DFT results

Compound  System  Method  Remark  Result
α-quartz SiO₂(0001) surface with 9.7 F atoms/nm²  etch step (*O)SiF3 + COF2(g) → *OCOF + SiF4(g) (COF2 breaking the last Si-O back bond; once the site has reacted with 1 HF), cell area 1.44 nm²  r2SCAN+rVV10  -  zero-point correction to the activation barrier (from the adsorbed state) 0.01 eV; zero-point correction to the transition-state energy (relative to the separated reactants) 0.04 eV; zero-point correction to the adsorption energy before reaction 0.03 eV; zero-point correction to the reaction energy (from the separated reactants to the separated products) 0.01 eV
Si(111) with each surface Si atom capped by one hydrogen atom  reaction Si-H* + AlCl3 → Si-AlCl2* + HCl (ligand exchange on a hydrogen-ended surface), cell area 1.15 nm²  r2SCAN+rVV10  -  zero-point correction to the activation barrier (from the adsorbed state) -0.08 eV; zero-point correction to the transition-state energy (relative to the separated reactants) -0.08 eV; zero-point correction to the adsorption energy before reaction 0.00 eV; zero-point correction to the reaction energy (from the separated reactants to the separated products) -0.05 eV
Si₀.₅Ge₀.₅(001)-(2×1) at the Si in-plane lattice parameter (ε = −2.0%), otherwise clean  reaction SiH2Cl* → SiHCl* + H* (decomposition of an adsorbed fragment; the group's H moves to a surface Si atom that is two bonds from its site, and its Si atom bonds to a surface Ge atom that is two bonds from its site) at the two atoms of one dimer (Si-SiH2Cl and Si-Cl), 2.36 nm² supercell  r2SCAN+rVV10  one random arrangement of the alloy; the saddle may be that of another motion  zero-point correction to the activation barrier -0.04 eV
amorphous Si3N4 with 4.3 F and 4.3 NH per nm²  etch step (*N)2SiF2 + CH3F(g) → (*N)SiF3 + *N(CH3) (CH3F breaking the Si-N back bond; once the site has reacted with 1 HF), at the Si that starts bonded to F at 1.58, F at 1.58, N at 1.72 and N at 1.74 Å, whose 1.72 Å bond breaks, 1.16 nm² cell  r2SCAN+rVV10  one patch of a glass that a learned potential made; one site of one small amorphous model; the surface is metastable, as it has a lower form  zero-point correction to the activation barrier (from the adsorbed state) -0.05 eV; zero-point correction to the transition-state energy (relative to the separated reactants) -0.02 eV; zero-point correction to the adsorption energy before reaction 0.03 eV
otherwise clean Ge(001)-2×1  reaction GeH2* → GeH* + H* (decomposition of an adsorbed fragment; the group's H moves to a surface Ge atom that is two bonds from its site) bridging the two atoms of one dimer (Ge and Ge), 2.56 nm² cell  r2SCAN+rVV10  -  zero-point correction to the activation barrier -0.11 eV; zero-point correction to the reaction energy -0.01 eV
HfF4(100)  ligand transfer F* + AlCl(CH3)2 → Cl* + AlF(CH3)2, which hands Cl to a top Hf atom (originally bonded to 6 F), 1.52 nm² cell  r2SCAN+rVV10  -  zero-point correction to the activation barrier (from the adsorbed state) -0.01 eV; zero-point correction to the transition-state energy (relative to the separated reactants) 0.06 eV; zero-point correction to the adsorption energy before reaction 0.07 eV; zero-point correction to the reaction energy (from the separated reactants to the separated products) 0.00 eV